ordered In0.5Al0.5Sb (space group P-4m2, #115), Ge atom occupying a Sb lattice site (Ge_{Sb}), 1 out of 16 / DFT (PBEsol) / substitution energy: 0.64 eV
beta-InSe, 2D sheet, 3 ML / rVV10 / ionization energy: 5.61 eV